La2SbN (P4/nmm); r2SCAN+rVV10; plasma frequency 0.47 eV; rms Fermi velocity 2.22 ×10⁵ m/s; resistivity times mean free path 546 ×10⁻¹⁶ Ω m²; lowest plasma frequency 0.46 eV; highest plasma frequency 0.48 eV; resistivity times mean free path along best axis 483 ×10⁻¹⁶ Ω m²
RuRh4Pt4 (I4/mmm); DFT (r2SCAN); plasma frequency 6.08 eV; rms Fermi velocity 3.80 ×10⁵ m/s; resistivity times mean free path 5.58 ×10⁻¹⁶ Ω m²; lowest plasma frequency 6.02 eV; highest plasma frequency 6.19 eV; resistivity times mean free path along best axis 5.19 ×10⁻¹⁶ Ω m²
Ca2InSn (P4/mmm); DFT (r2SCAN); plasma frequency 4.67 eV; rms Fermi velocity 8.86 ×10⁵ m/s; resistivity times mean free path 22.3 ×10⁻¹⁶ Ω m²; lowest plasma frequency 3.60 eV; highest plasma frequency 5.13 eV; resistivity times mean free path along best axis 21.3 ×10⁻¹⁶ Ω m²
MgIr3Si7 (R-3c); DFT (r2SCAN); plasma frequency 2.78 eV; rms Fermi velocity 4.05 ×10⁵ m/s; resistivity times mean free path 27.5 ×10⁻¹⁶ Ω m²; lowest plasma frequency 2.78 eV; highest plasma frequency 2.79 eV; resistivity times mean free path along best axis 26.9 ×10⁻¹⁶ Ω m²